| Compound | Space group | Method | Calculated band-gap energy [eV] |
|---|---|---|---|
| ZrNi4B4 | No. 137 | r2SCAN | 0.0 |